First-principles data

## gaseous SbCl2(OiPr), name: dichloro(isopropoxo)antimony
ωB97M-V//ωB97X-D3(BJ) results
remark: the ion is at best metastable
ΔE for cation relaxation from the neutral equilibrium structure: -0.74 eV

## gaseous Ta(CH2SiMe3)Cl4, name: tetrachloro(trimethylsilylmethyl)tantalum
ωB97M-V//ωB97X-D3(BJ) results
remark: the ion is at best metastable
ΔE for cation relaxation from the neutral equilibrium structure: -1.11 eV